Relaxed structures from a DFT study of interstitial Na at the C core of the Frank partial of vacancy type in SiC (P63mc)

They can include metastable forms and reference structures, such as a clean host or a free molecule. Learned potentials proposed many of the starting structures, and made any amorphous part.

The defect in the dipole's cell (C360NaSi360, charge +3), relaxed in r2SCAN:
721
Lattice="15.9459 -19.0004 0.0069 16.0182 19.0004 0.1043 0 0 12.3107" pbc="T T T"
Si 21.259 -10.865 0.046
Si 19.474 -8.425 0.045
C 14.204 -6.492 0.035
C 10.716 -3.714 0.028
Si 5.335 3.049 0.026
C 19.486 -6.541 0.061
Si 15.994 -5.931 0.054
Si 21.241 -5.86 0.066
C 16.04 -4.061 0.083
C 21.26 -3.996 0.083
Si 17.808 -3.437 0.092
Si 12.572 -3.345 0.068
C 17.886 -1.565 0.13
C 12.692 -1.515 0.127
Si 16.152 -0.935 0.132
Si 21.367 -0.913 0.136
C 8.962 2.893 0.093
C 14.295 3.409 0.129
C 19.493 3.42 0.137
Si 10.735 3.767 0.118
Si 21.249 3.984 0.135
Si 16.038 4.057 0.127
C 10.683 5.614 0.093
Si 7.109 5.779 0.064
C 21.275 5.847 0.099
C 16.009 5.929 0.106
Si 12.46 6.383 0.098
Si 17.771 6.566 0.104
C 7.125 7.671 0.058
C 12.468 8.257 0.083
C 17.768 8.46 0.085
Si 10.661 8.691 0.075
Si 15.99 9.076 0.083
Na 7.941 -1.236 0.182
Si 10.993 -0.875 0.153
C 11.002 0.909 0.184
C 16.135 0.929 0.162
Si 9.19 1.07 0.215
Si 19.547 1.55 0.2
Si 14.407 1.552 0.165
C 21.281 0.916 0.286
Si 6.075 0.452 1.305
C 25.261 0.461 1.344
C 8.002 -3.456 1.44
C 16.76 -16.746 1.5
C 18.603 -14.181 1.544
C 13.23 -14.039 1.509
Si 15.025 -13.485 1.526
C 15.042 -11.568 1.547
C 9.733 -11.108 1.518
Si 13.288 -10.828 1.537
C 13.271 -8.934 1.549
C 7.951 -8.409 1.507
Si 11.525 -8.164 1.534
C 11.529 -6.274 1.543
C 6.165 -5.725 1.5
Si 8.002 -5.372 1.517
C 2.608 -2.904 1.469
Si 4.408 -2.292 1.488
Si 24.233 -1.103 1.532
C 4.352 -0.337 1.46
Si 0.738 0.332 1.471
Si 27.182 0.53 1.485
C 6.268 2.399 1.548
Si 2.626 2.904 1.517
Si 20.379 -13.467 1.579
C 20.393 -11.558 1.584
Si 18.6 -10.978 1.569
C 18.598 -9.085 1.579
C 23.926 -8.739 1.597
Si 16.832 -8.452 1.572
Si 22.12 -8.296 1.593
C 16.85 -6.565 1.59
C 22.122 -6.431 1.603
Si 18.618 -5.933 1.602
Si 13.356 -5.84 1.574
Si 23.869 -5.706 1.595
C 18.655 -4.062 1.625
C 13.405 -3.988 1.605
C 23.849 -3.887 1.591
Si 15.197 -3.42 1.623
Si 20.406 -3.402 1.629
Si 9.845 -3.068 1.581
Si 25.502 -2.975 1.588
C 29.106 -2.934 1.571
C 30.869 -0.305 1.561
C 27.362 2.519 1.569
Si 29.179 3.026 1.588
Si 8.013 3.338 1.628
Si 23.877 3.794 1.573
C 8.017 5.233 1.61
C 23.932 5.642 1.587
C 13.367 5.84 1.64
C 18.639 5.929 1.646
Si 25.754 5.992 1.604
Si 9.773 6.111 1.629
Si 15.125 6.536 1.641
Si 20.414 6.497 1.638
C 9.796 7.988 1.615
Si 7.982 8.389 1.6
C 15.123 8.422 1.625
C 20.416 8.382 1.622
Si 23.996 8.694 1.611
Si 13.329 8.944 1.62
Si 18.651 9.062 1.625
C 13.32 10.842 1.603
C 18.636 10.965 1.613
Si 11.511 11.302 1.596
Si 22.199 11.354 1.615
Si 16.849 11.627 1.606
C 11.497 13.215 1.586
C 16.833 13.552 1.59
Si 13.213 14.088 1.582
Si 18.613 14.168 1.602
Si 14.957 16.755 1.569
C 15.279 -1.554 1.66
C 20.501 -1.543 1.668
C 9.929 -1.207 1.718
Si 13.557 -0.918 1.674
Si 18.746 -0.936 1.671
C 13.548 0.923 1.693
C 18.704 0.928 1.727
Si 11.807 1.503 1.725
Si 16.971 1.563 1.698
C 11.668 3.316 1.659
C 16.898 3.438 1.668
C 22.092 3.358 1.678
Si 13.41 3.991 1.66
Si 18.645 4.052 1.671
C 8.738 -0.056 1.922
Si 22.172 1.512 1.864
C 7.252 -0.548 2.427
Si 24.479 1.272 2.829
Si 7.148 -2.522 2.889
C 14.031 -16.691 3.023
Si 15.854 -16.09 3.043
C 8.855 -6 3.049
Si 5.3 -4.965 3.033
C 5.332 -3.005 2.991
C 1.668 -0.32 3.008
Si 3.476 0.326 3.008
C 3.551 2.257 3.05
C 15.905 -14.168 3.065
Si 17.698 -13.541 3.085
Si 12.379 -13.302 3.051
C 17.714 -11.627 3.102
C 12.385 -11.388 3.072
Si 15.94 -10.965 3.092
Si 21.261 -10.866 3.129
Si 10.642 -10.586 3.061
C 15.938 -9.072 3.105
C 21.254 -8.985 3.129
C 10.61 -8.692 3.068
Si 14.185 -8.37 3.094
Si 19.475 -8.425 3.123
Si 24.8 -8.034 3.136
Si 8.862 -7.898 3.055
C 14.204 -6.491 3.111
C 19.486 -6.541 3.139
C 24.803 -6.166 3.133
Si 15.993 -5.93 3.13
Si 21.242 -5.86 3.144
Si 10.684 -5.6 3.088
Si 26.522 -5.265 3.131
C 10.715 -3.729 3.115
Si 12.566 -3.346 3.147
Si 22.998 -3.313 3.129
C 26.496 -3.337 3.126
Si 28.154 -2.333 3.105
C 23.163 -1.418 3.102
C 28.054 -0.271 3.05
Si 29.941 0.357 3.096
Si 5.351 2.981 3.087
C 24.696 3.091 3.092
Si 26.54 3.32 3.117
C 5.359 4.913 3.108
C 26.6 5.243 3.14
Si 7.107 5.768 3.144
Si 23.074 6.317 3.138
C 7.124 7.666 3.138
C 23.076 8.194 3.148
C 10.665 10.566 3.137
C 15.973 10.98 3.147
Si 14.171 11.552 3.14
Si 19.533 11.572 3.148
C 14.145 13.493 3.124
C 19.525 13.501 3.129
Si 15.918 14.186 3.128
C 15.893 16.116 3.111
Si 17.699 16.754 3.116
C 16.04 -4.06 3.156
C 21.26 -3.996 3.16
Si 17.807 -3.436 3.167
C 17.883 -1.564 3.201
C 12.69 -1.519 3.21
Si 10.982 -0.883 3.247
Si 16.148 -0.935 3.2
Si 21.368 -0.913 3.213
C 16.127 0.93 3.227
Si 14.393 1.551 3.225
C 8.971 2.866 3.17
C 14.292 3.408 3.199
C 19.494 3.42 3.214
Si 10.73 3.754 3.191
Si 21.25 3.984 3.213
Si 16.035 4.056 3.201
C 10.684 5.606 3.169
C 21.275 5.847 3.178
C 16.008 5.929 3.183
Si 12.458 6.379 3.175
Si 17.77 6.566 3.182
C 12.468 8.255 3.161
C 17.766 8.459 3.166
Si 10.661 8.688 3.152
Si 21.319 8.934 3.16
Si 15.989 9.075 3.162
C 21.301 10.831 3.154
C 11.024 0.905 3.285
Si 19.549 1.55 3.275
C 21.283 0.916 3.364
Si 9.208 1.028 3.38
Si 6.294 0.28 4.337
C 25.26 0.461 4.422
Si 7.975 -5.239 4.545
C 8.003 -3.315 4.466
C 2.624 -2.899 4.544
Si 4.44 -2.299 4.532
C 4.466 -0.346 4.481
C 16.767 -16.747 4.581
C 18.606 -14.188 4.623
C 13.229 -14.038 4.588
Si 15.024 -13.484 4.605
C 15.041 -11.568 4.625
C 9.731 -11.105 4.596
Si 18.603 -10.983 4.647
Si 13.287 -10.827 4.615
C 13.271 -8.934 4.627
Si 16.834 -8.453 4.649
C 7.945 -8.403 4.585
Si 11.526 -8.162 4.612
C 11.534 -6.277 4.622
C 6.17 -5.68 4.564
Si 24.233 -1.103 4.611
C 30.879 -0.304 4.643
Si 0.759 0.331 4.55
Si 27.18 0.53 4.564
C 6.328 2.306 4.583
C 27.361 2.519 4.648
Si 2.637 2.896 4.591
Si 14.961 16.757 4.649
Si 20.389 -13.49 4.651
C 20.396 -11.571 4.662
C 18.6 -9.089 4.657
C 23.927 -8.741 4.674
Si 22.121 -8.296 4.671
C 16.851 -6.566 4.666
C 22.122 -6.431 4.681
Si 18.618 -5.933 4.679
Si 13.357 -5.841 4.651
Si 23.87 -5.706 4.673
C 18.654 -4.062 4.701
C 13.411 -3.991 4.68
C 23.849 -3.887 4.669
Si 15.201 -3.421 4.697
Si 20.406 -3.402 4.706
Si 9.832 -3.021 4.655
Si 25.501 -2.974 4.667
C 29.109 -2.933 4.65
C 15.296 -1.557 4.732
C 20.501 -1.543 4.743
Si 13.578 -0.918 4.74
Si 18.745 -0.937 4.744
Si 29.178 3.027 4.668
Si 8.031 3.32 4.694
C 11.678 3.319 4.732
C 16.897 3.438 4.742
Si 23.876 3.794 4.651
Si 13.415 3.993 4.734
Si 18.644 4.052 4.748
C 8.023 5.222 4.686
C 23.932 5.642 4.666
C 13.371 5.841 4.716
C 18.64 5.929 4.723
Si 25.753 5.994 4.681
Si 9.776 6.106 4.703
Si 15.127 6.537 4.718
Si 20.414 6.499 4.715
C 9.797 7.985 4.692
Si 7.982 8.386 4.677
C 15.123 8.423 4.703
C 20.416 8.385 4.701
Si 23.994 8.702 4.69
Si 13.329 8.944 4.697
Si 18.653 9.07 4.701
C 13.32 10.842 4.681
C 18.642 10.974 4.688
Si 11.511 11.302 4.674
Si 22.205 11.397 4.687
Si 16.855 11.631 4.682
C 11.498 13.216 4.664
C 16.842 13.556 4.666
Si 13.214 14.089 4.66
Si 18.631 14.172 4.668
C 9.965 -1.189 4.816
C 13.577 0.923 4.767
C 18.704 0.927 4.799
Si 11.843 1.508 4.794
Si 16.971 1.562 4.766
C 22.092 3.358 4.756
Si 22.171 1.512 4.943
C 8.768 -0.086 5.029
C 7.301 -0.557 5.654
Si 24.478 1.273 5.907
Si 7.184 -2.504 5.962
C 14.033 -16.69 6.1
Si 15.858 -16.09 6.119
C 15.906 -14.168 6.142
Si 12.378 -13.3 6.129
C 12.383 -11.386 6.149
Si 10.639 -10.58 6.137
C 10.604 -8.684 6.144
Si 8.856 -7.868 6.117
C 8.843 -5.955 6.093
Si 5.313 -4.951 6.097
C 5.355 -2.997 6.068
C 1.723 -0.319 6.077
C 28.057 -0.27 6.128
Si 3.564 0.321 6.063
C 3.581 2.246 6.121
Si 5.39 2.925 6.14
Si 17.701 -13.544 6.16
C 17.714 -11.63 6.179
Si 15.941 -10.966 6.169
Si 21.263 -10.869 6.202
C 15.939 -9.072 6.182
C 21.255 -8.987 6.206
Si 14.187 -8.371 6.171
Si 19.476 -8.426 6.201
Si 24.801 -8.034 6.213
C 14.207 -6.493 6.188
C 19.486 -6.542 6.216
C 24.804 -6.165 6.211
Si 15.995 -5.931 6.207
Si 21.241 -5.86 6.221
Si 10.68 -5.587 6.155
Si 26.523 -5.265 6.209
C 16.042 -4.061 6.233
C 21.259 -3.996 6.238
C 10.728 -3.721 6.183
Si 17.809 -3.437 6.244
Si 12.577 -3.345 6.22
Si 22.997 -3.313 6.206
C 26.497 -3.336 6.204
Si 28.156 -2.331 6.183
C 23.161 -1.417 6.18
Si 29.948 0.358 6.172
C 8.99 2.86 6.249
C 24.696 3.091 6.17
Si 26.54 3.321 6.194
C 5.378 4.879 6.175
C 26.599 5.244 6.217
C 10.688 5.607 6.247
Si 7.112 5.762 6.213
Si 23.073 6.318 6.215
C 7.125 7.662 6.213
C 23.074 8.195 6.224
C 12.469 8.256 6.238
C 17.768 8.463 6.241
Si 10.661 8.689 6.228
Si 21.321 8.945 6.234
Si 15.991 9.078 6.238
C 10.665 10.566 6.214
C 21.306 10.844 6.226
C 15.976 10.983 6.223
Si 14.174 11.555 6.216
Si 19.538 11.581 6.222
C 14.15 13.496 6.201
C 19.534 13.509 6.208
Si 15.926 14.19 6.202
C 15.906 16.121 6.188
Si 17.722 16.756 6.188
C 17.891 -1.566 6.277
C 12.737 -1.521 6.28
Si 11.048 -0.872 6.299
Si 16.159 -0.937 6.274
Si 21.366 -0.913 6.291
C 16.145 0.928 6.301
Si 14.421 1.552 6.293
C 14.299 3.41 6.275
C 19.492 3.42 6.292
Si 10.744 3.756 6.265
Si 21.248 3.984 6.29
Si 16.04 4.058 6.278
C 21.274 5.847 6.255
C 16.011 5.93 6.26
Si 12.462 6.381 6.252
Si 17.772 6.568 6.258
C 11.078 0.918 6.357
C 21.279 0.916 6.441
Si 9.267 1.023 6.433
Si 19.544 1.549 6.352
Si 6.383 0.281 7.459
C 25.259 0.461 7.499
C 6.177 -5.673 7.645
Si 7.986 -5.248 7.61
C 8.03 -3.318 7.557
C 2.64 -2.893 7.624
Si 4.461 -2.296 7.597
C 4.536 -0.347 7.585
Si 0.783 0.333 7.617
Si 27.181 0.531 7.64
C 16.778 -16.747 7.653
C 18.612 -14.191 7.695
C 13.229 -14.037 7.664
Si 15.024 -13.484 7.68
Si 20.395 -13.497 7.715
C 15.041 -11.567 7.702
C 20.399 -11.576 7.732
C 9.731 -11.104 7.673
Si 18.604 -10.985 7.721
Si 13.287 -10.827 7.691
C 18.601 -9.09 7.734
C 13.271 -8.933 7.704
Si 16.834 -8.454 7.727
C 7.948 -8.398 7.654
Si 22.121 -8.295 7.747
Si 11.526 -8.161 7.685
C 16.85 -6.566 7.745
C 11.534 -6.276 7.694
Si 13.358 -5.842 7.726
Si 23.869 -5.705 7.75
C 23.848 -3.887 7.746
Si 9.869 -3.02 7.718
Si 25.501 -2.974 7.744
C 29.113 -2.931 7.726
Si 24.232 -1.103 7.688
C 30.894 -0.302 7.714
C 6.36 2.299 7.686
C 27.361 2.52 7.725
Si 2.65 2.892 7.66
Si 29.179 3.028 7.743
Si 23.876 3.794 7.728
C 23.932 5.642 7.742
C 11.499 13.217 7.741
C 16.847 13.56 7.744
Si 13.217 14.091 7.736
Si 18.638 14.176 7.739
Si 14.968 16.76 7.722
C 23.927 -8.741 7.751
C 22.122 -6.431 7.758
Si 18.618 -5.933 7.757
C 18.654 -4.062 7.78
C 13.414 -3.992 7.758
Si 15.206 -3.422 7.776
Si 20.405 -3.402 7.784
C 15.315 -1.56 7.812
C 20.5 -1.543 7.823
Si 13.605 -0.921 7.814
Si 18.745 -0.937 7.825
C 13.622 0.921 7.838
Si 11.911 1.526 7.846
Si 16.97 1.561 7.85
Si 8.044 3.336 7.759
C 11.693 3.33 7.811
C 16.896 3.437 7.822
C 22.091 3.357 7.833
Si 13.428 4.001 7.812
Si 18.644 4.052 7.826
C 8.026 5.229 7.761
C 13.376 5.847 7.794
C 18.64 5.929 7.8
Si 25.752 5.995 7.758
Si 9.78 6.111 7.778
Si 15.131 6.54 7.795
Si 20.414 6.5 7.791
C 9.798 7.987 7.769
Si 7.982 8.386 7.752
C 15.125 8.425 7.779
C 20.416 8.387 7.774
Si 23.995 8.705 7.761
Si 13.331 8.947 7.773
Si 18.654 9.072 7.776
C 13.321 10.844 7.757
C 18.644 10.976 7.763
Si 11.512 11.303 7.751
Si 22.208 11.4 7.76
Si 16.857 11.633 7.758
C 10.073 -1.194 7.861
C 18.703 0.926 7.88
Si 22.169 1.512 8.02
C 8.927 -0.103 8.058
C 7.578 -0.548 8.76
Si 24.478 1.273 8.984
Si 7.193 -2.623 9.065
Si 3.57 0.331 9.146
C 14.035 -16.69 9.174
Si 15.86 -16.09 9.19
C 15.908 -14.167 9.216
Si 17.702 -13.543 9.232
Si 12.379 -13.302 9.205
C 12.385 -11.387 9.226
Si 15.941 -10.966 9.245
Si 10.642 -10.585 9.214
C 10.61 -8.69 9.22
Si 14.186 -8.371 9.249
Si 8.864 -7.893 9.186
C 8.86 -5.985 9.154
Si 10.693 -5.596 9.229
Si 5.31 -4.964 9.17
C 5.36 -2.987 9.158
C 1.728 -0.315 9.151
C 28.058 -0.269 9.202
Si 29.949 0.359 9.242
C 3.583 2.253 9.198
Si 5.38 2.953 9.218
C 24.695 3.091 9.247
C 5.374 4.897 9.247
C 17.715 -11.629 9.254
Si 21.262 -10.867 9.275
C 15.939 -9.072 9.26
C 21.254 -8.986 9.281
Si 19.475 -8.426 9.278
Si 24.8 -8.033 9.29
C 14.204 -6.492 9.267
C 19.485 -6.541 9.294
C 24.804 -6.165 9.288
Si 15.994 -5.931 9.286
Si 21.241 -5.86 9.299
Si 26.523 -5.264 9.286
C 16.041 -4.061 9.314
C 21.259 -3.996 9.316
C 10.727 -3.726 9.263
Si 17.809 -3.437 9.324
Si 12.586 -3.349 9.3
Si 22.997 -3.313 9.284
C 26.497 -3.336 9.28
Si 28.156 -2.331 9.258
C 23.161 -1.417 9.258
C 9.007 2.906 9.321
Si 26.54 3.321 9.271
Si 10.767 3.783 9.346
C 26.599 5.244 9.294
C 10.695 5.622 9.326
Si 7.11 5.771 9.287
C 21.275 5.847 9.332
C 16.01 5.929 9.338
Si 23.073 6.317 9.291
Si 12.468 6.388 9.33
Si 17.771 6.566 9.335
C 7.125 7.667 9.289
C 23.077 8.196 9.299
C 12.471 8.26 9.316
C 17.767 8.46 9.316
Si 10.662 8.691 9.306
Si 21.321 8.937 9.308
Si 15.991 9.078 9.315
C 10.665 10.568 9.291
C 21.305 10.84 9.3
C 15.975 10.983 9.299
Si 14.173 11.555 9.293
Si 19.536 11.575 9.299
C 14.15 13.497 9.278
C 19.534 13.509 9.288
Si 15.925 14.191 9.277
C 15.908 16.122 9.265
Si 17.723 16.761 9.261
C 17.889 -1.566 9.361
C 12.768 -1.529 9.361
Si 11.097 -0.872 9.357
Si 16.157 -0.937 9.361
Si 21.366 -0.913 9.369
C 11.19 0.921 9.408
C 16.14 0.927 9.391
Si 9.438 1.145 9.373
Si 19.545 1.549 9.432
Si 14.414 1.551 9.389
C 14.296 3.409 9.36
C 19.492 3.42 9.37
Si 21.249 3.984 9.367
Si 16.039 4.057 9.359
C 21.279 0.916 9.519
C 7.593 -0.171 10.174
C 25.261 0.461 10.576
C 16.771 -16.746 10.727
C 13.23 -14.038 10.741
C 7.953 -8.406 10.733
C 6.177 -5.706 10.723
Si 8.017 -5.364 10.678
C 8.018 -3.397 10.654
C 2.632 -2.893 10.703
Si 4.443 -2.286 10.684
C 4.438 -0.326 10.72
Si 0.76 0.334 10.685
Si 27.182 0.531 10.716
Si 2.64 2.9 10.736
C 18.609 -14.185 10.771
Si 15.026 -13.485 10.757
Si 20.387 -13.479 10.788
C 15.042 -11.568 10.779
C 20.396 -11.565 10.807
C 9.733 -11.107 10.75
Si 18.602 -10.981 10.798
Si 13.288 -10.828 10.769
C 18.599 -9.087 10.811
C 13.271 -8.934 10.782
C 23.926 -8.739 10.828
Si 16.833 -8.453 10.805
Si 22.12 -8.295 10.825
Si 11.527 -8.165 10.765
C 16.85 -6.565 10.824
C 22.122 -6.431 10.835
C 11.532 -6.277 10.775
Si 18.618 -5.933 10.835
Si 13.358 -5.843 10.807
Si 23.869 -5.706 10.827
C 13.411 -3.991 10.843
C 23.849 -3.887 10.824
Si 9.86 -3.039 10.787
Si 25.501 -2.974 10.821
C 29.11 -2.932 10.803
Si 24.232 -1.103 10.765
C 30.882 -0.303 10.785
C 6.289 2.439 10.805
C 27.362 2.519 10.801
Si 29.18 3.027 10.819
Si 23.876 3.794 10.806
C 8.022 5.242 10.837
C 23.932 5.642 10.82
Si 25.753 5.992 10.836
C 9.797 7.991 10.847
Si 7.982 8.39 10.83
Si 23.997 8.695 10.839
C 13.321 10.844 10.835
C 18.638 10.967 10.836
Si 11.511 11.303 10.829
Si 22.206 11.358 10.84
Si 16.851 11.63 10.835
C 11.498 13.216 10.818
C 16.84 13.558 10.82
Si 13.215 14.09 10.813
Si 18.623 14.175 10.811
Si 14.963 16.758 10.797
C 18.654 -4.062 10.859
Si 15.204 -3.422 10.858
Si 20.405 -3.402 10.863
C 15.302 -1.558 10.901
C 20.5 -1.543 10.902
C 10.009 -1.17 10.868
Si 13.589 -0.919 10.91
Si 18.745 -0.937 10.906
C 8.88 0.002 10.871
C 13.594 0.923 10.944
Si 16.97 1.561 10.934
C 11.681 3.325 10.902
Si 8.034 3.358 10.854
C 16.896 3.437 10.902
C 22.091 3.358 10.911
Si 13.422 3.997 10.897
Si 18.644 4.052 10.905
C 13.372 5.844 10.874
C 18.639 5.929 10.878
Si 9.779 6.117 10.858
Si 15.129 6.538 10.874
Si 20.414 6.497 10.868
C 15.124 8.424 10.857
C 20.416 8.383 10.85
Si 13.331 8.947 10.852
Si 18.651 9.063 10.851
C 18.703 0.927 10.961
Si 11.873 1.518 10.967
Si 6.099 0.539 11.115
Si 22.171 1.512 11.097
Si 24.479 1.272 12.062
Si 7.047 -3.383 12.19
C 5.299 -3.012 12.243
C 1.655 -0.32 12.234
Si 3.442 0.325 12.249
C 14.033 -16.691 12.252
Si 15.856 -16.09 12.269
C 15.907 -14.168 12.295
Si 17.701 -13.541 12.313
Si 12.38 -13.303 12.283
C 17.716 -11.626 12.333
C 12.386 -11.389 12.304
Si 15.941 -10.965 12.323
Si 10.643 -10.589 12.293
C 15.938 -9.072 12.337
C 10.611 -8.695 12.3
Si 14.186 -8.371 12.327
Si 8.866 -7.905 12.277
C 8.854 -6 12.262
Si 10.686 -5.599 12.31
Si 5.25 -5.119 12.27
Si 28.155 -2.333 12.336
C 23.162 -1.417 12.336
C 28.056 -0.27 12.28
Si 29.944 0.358 12.321
C 3.553 2.265 12.283
C 24.696 3.091 12.325
Si 26.541 3.32 12.349
C 5.352 4.948 12.34
C 15.895 16.116 12.342
Si 17.701 16.754 12.343
C 21.253 -8.985 12.36
Si 24.8 -8.033 12.369
C 24.803 -6.165 12.366
Si 26.523 -5.265 12.364
Si 22.997 -3.313 12.362
C 26.497 -3.337 12.358
C 26.6 5.243 12.372
Si 23.074 6.315 12.37
C 23.077 8.193 12.378
Si 21.318 8.926 12.388
C 10.665 10.567 12.369
C 21.299 10.826 12.381
C 15.974 10.981 12.377
Si 19.516 11.541 12.379
Si 14.171 11.553 12.372
C 14.146 13.494 12.356
C 19.486 13.477 12.365
Si 15.919 14.187 12.357
